Computed values

Task: estimate the PBEsol result for Li1 Mo1 O1 S1 (space group R3m) (at 5 GPa).
Answer: DOS near E$_F$ (about ±0.2 eV) 0.370 states/eV per atom and Fermi-surface average of v$_F$ 4.724 10⁵ m/s

Q: What does PBE give for Au1 Ga1 S2 (space group C2/m) (on the lattice of AuInS2)?
A: The DOS near E$_F$ (about ±0.2 eV) is 0.379 states/eV per atom and the Fermi-surface average of v$_F$ is 4.984 10⁵ m/s.

Q: What does PW91 give for a 2D sheet of S6 Ti1 W1 Zr1?
A: The DOS near E$_F$ (about ±0.2 eV) is 0.616 states/eV per atom.

Task: estimate the PBEsol result for NaVO2S (space group P4/mmm) (remark: doubtful).
Answer: DOS near E$_F$ (about ±0.2 eV) 0.109 states/eV per atom

Task: estimate the SCAN result for CaAl2Si2 (space group P-3m1).
Answer: DOS near E$_F$ (about ±0.2 eV) 0.094 states/eV per atom

Q: What does LDA give for Mg1 Ni1 Zn1 (space group Imma) (at 12 GPa)?
A: The DOS near E$_F$ (about ±0.2 eV) is 0.399 states/eV per atom.

Task: estimate the PBEsol result for B2 Ba1 Zn2 (space group I4/mmm).
Answer: DOS near E$_F$ (about ±0.2 eV) 0.419 states/eV per atom

Q: What does LDA (VWN) give for PdSb (space group F-43m)?
A: The DOS near E$_F$ (about ±0.2 eV) is 0.736 states/eV per atom.